First-principles data

monoclinic P21/c HfO$_2$ with 3.12% cation-site Ba doping and 1.56% of O sites vacant for charge compensation (unstressed, disorder represented by a single Hf$_{31}$BaO$_{63}$ quasirandom cell) was studied in r²SCAN+rVV10 (remark: not checked against measurements), where its shortest edge of the pseudocubic cell equals 5.090 Å, its middle edge of the pseudocubic cell equals 5.212 Å and its longest edge of the pseudocubic cell equals 5.265 Å. Within HSE06 on r²SCAN geometries, an O atom (bonded to 1 In and 2 Zn at 1.88 to 2.04 Å) in amorphous multicomponent oxide with In, Ga and Zn cations in a mole ratio of 3:1:2 (non-defective cell, melt-quench realization 5) (remark: such values missed their lab check; a learned potential made the glass) is found to have a quadrupole coupling C_Q of ¹⁷O of 4.22 MHz. Within r²SCAN+rVV10//rev-vdW-DF2, Ni(dmap)2 adsorbed on Al/Ni-terminated NiAl(110) (dmap: 1-dimethylamino-2-propoxide) (remark: the same calculation in rev-vdW-DF2 missed its lab check) is found to have an adsorption energy (negative if bound) of -2.50 eV and a formation energy (against Ni(s), CH4(g), H2O(g), NH3(g) and H2(g)) of 8.32 eV. Within r²SCAN+rVV10, He/SiO$_2$ (one atom on a pristine free-standing hexagonal bilayer) (at the saddle point for passage through the sheet) is found to have a deformation energy of the sheet of 0.00 eV and a net spin moment of 0.00 μB. Within r²SCAN+rVV10, tetragonal (P42/nmc) ZrO2 with Y on 3.12% of the cation sites and V on 3.12% of the cation sites (stress-free, one quasi-random Zr30YVO64 cell) is found to have an effective coordination number of O of 3.2 and a mean bond length of O of 2.129 Å. Within HSE, $\mathrm{O_{i}}$ in α-quartz SiO$_2$ (charge +1, spin 1/2, about C1 symmetry, nucleus: Si with 4 O at 1.58 to 1.77 Å, 2.65 Å from the atom with the most spin) (remark: the isotropic part lacks core polarization) is found to have an isotropic ²⁹Si hyperfine coupling a of 12.5 MHz and an axial ²⁹Si hyperfine coupling b (A∥ = a + 2b) of -0.68 MHz. Si in Fd$\bar{3}$m (under isotropic tensile stress) was studied in r²SCAN, where its volume change (at 12% mean linear strain) equals 40.5 %, its volume change (at 14% mean linear strain) equals 48.2 %, its volume change (at 16% mean linear strain) equals 56.1 % and its volume change (at 18% mean linear strain) equals 64.3 %. Within r²SCAN + Boltzmann transport (3- and 4-phonon and isotope scattering), zinc-blende ZnSe in F-43m (300 K, relaxation-time approximation) is found to have a phonon mean free path (below which 10% of the heat is carried) of 14 nm, a phonon mean free path (below which 50% of the heat is carried) of 110 nm and a phonon mean free path (below which 90% of the heat is carried) of 1400 nm. Mo in Im$\bar{3}$m was studied in PBEsol on rescaled r²SCAN geometries (remark: not checked against measurements), where its bulk ballistic conductance per area at 300 K (along [001]) equals 1.31 ×10¹⁵ S/m². fluorine interstitial in low-density a-InGaZnO$_4$ with a density of 4.75 g cm⁻³ (Fermi level at the conduction band edge, relative to ½F$_2$) was studied in DD-PBE0 (remark: a learned potential made the glass; not checked against measurements), where its standard deviation over sites of the formation energy (charge -1) equals 0.25 eV. A surface Ti atom (bonded to 8 Si, and to Cl of the adsorbate; 0.1 Å above the adsorbate-free surface's top heavy atom; one of 2 alike) beside intact adsorbed TaCl5 on bare, unpassivated (001) surface of the C54 polymorph of TiSi$_2$ (θ = 0.64 nm⁻²) was studied in r²SCAN on r²SCAN+rVV10 geometries (remark: the thin slab distorts; the surface is metastable, as it has a lower form; at best metastable, as a reacted form is lower), where its Bader charge of Ti (ground state) equals 1.31 e and its Bader charge of Ti (with the core hole, counting its charge) equals 0.92 e. Within scalar-relativistic r²SCAN, the Cu–Ir pair (neutral atoms, isolated) (lowest-energy state found, ratio of the interatomic potential to the unscreened nuclear repulsion) (remark: not checked against measurements) is found to have a screening function (0.8 Å apart) of 0.0108 and a screening function (0.9 Å apart) of 0.00719. the gas-phase dissociative electron attachment e⁻ + HfCl2(OEt) → HfCl2⁻ + OEt was studied in B2GP-PLYP-D3(BJ)//ωB97X-D3(BJ) (remark: not checked against measurements; a structure keeps a stray imaginary mode), where its thermochemical threshold energy at 0 K equals 4.03 eV. Within HSE06-D3//r²SCAN+rVV10, RuCpEt(CO)2 adsorbed on amorphous HfO2 with 6.7 OH per nm² (0.84 intact molecules per nm²) (remark: not checked against measurements; one small patch, and a learned potential made the glass) is found to have an adsorption energy (negative if bound) of -1.34 eV. Li on Al's site next to a vacancy of N in wurtzite AlN in P63mc (in its lowest form at each charge) was studied in HSE (remark: not checked against measurements), where its transition level above the valence band top at a hydrostatic volume change of -1.5% (+1/0) equals 1.793 eV, its transition level above the valence band top at a hydrostatic volume change of +1.5% (+1/0) equals 1.954 eV, its transition level above the valence band top at -2% biaxial strain in the (001) plane (+1/0) equals 1.838 eV, its transition level above the valence band top at +2% biaxial strain in the (001) plane (+1/0) equals 1.900 eV, its transition level above the valence band top at -1% strain under uniaxial stress along [100] in the most favourable orientation (+1/0) equals 1.876 eV and its transition level above the valence band top at +1% strain under uniaxial stress along [100] in the most favourable orientation (+1/0) equals 1.889 eV. Within r²SCAN+rVV10, antipolar Pbca-Hf$_{0.5}$Zr$_{0.5}$O$_2$ with 6.25% of the host cations replaced by calcium and 12.5% by niobium (unstressed, disorder represented by a single Hf$_{13}$Zr$_{13}$Nb$_4$Ca$_2$O$_{64}$ quasirandom cell) (remark: not checked against measurements) is found to have a shortest edge of the pseudocubic cell of 5.007 Å, a middle edge of the pseudocubic cell of 5.070 Å and a longest edge of the pseudocubic cell of 5.240 Å.